First-principles data

B11 TiCu, (100) slab, 4.7 Å thick by PBE => work function 3.67 eV